DFT results

When InSn₂Se₄ (#122) is calculated with r2SCAN+rVV10, the √⟨u_c²⟩ of In at 298 K is 0.185 Å, the u_rms of In perpendicular to c at 298 K is 0.122 Å, the √⟨u_c²⟩ of Sn at 298 K is 0.134 Å, the u_rms of Sn perpendicular to c at 298 K is 0.124 Å, the √⟨u_c²⟩ of Se at 298 K is 0.136 Å and the u_rms of Se perpendicular to c at 298 K is 0.123 Å. We ran DFT (r2SCAN) on LiAlAs₂O₇ (#5) and found that its square root of the a-axis mean-square displacement of As at 298 K is 0.064 Å, its rms vibrational amplitude of As in the b direction at 298 K is 0.063 Å, its √⟨u_c²⟩ of As at 298 K is 0.060 Å, its square root of the a-axis mean-square displacement of O at 298 K is 0.094 Å, its rms vibrational amplitude of O in the b direction at 298 K is 0.081 Å and its √⟨u_c²⟩ of O at 298 K is 0.091 Å. We ran r2SCAN+U on SrBiFeTiO₆ (#146) and found that its √⟨u_c²⟩ of Ti at 298 K is 0.060 Å, its u_rms of Ti perpendicular to c at 298 K is 0.067 Å, its √⟨u_c²⟩ of O at 298 K is 0.085 Å and its u_rms of O perpendicular to c at 298 K is 0.088 Å. When K₂Hg₃Ge₂S₈ (#5) is calculated with r2SCAN+rVV10, the square root of the a-axis mean-square displacement of K at 298 K is 0.156 Å, the rms vibrational amplitude of K in the b direction at 298 K is 0.161 Å, the √⟨u_c²⟩ of K at 298 K is 0.154 Å, the square root of the a-axis mean-square displacement of Hg at 298 K is 0.149 Å, the rms vibrational amplitude of Hg in the b direction at 298 K is 0.176 Å and the √⟨u_c²⟩ of Hg at 298 K is 0.134 Å.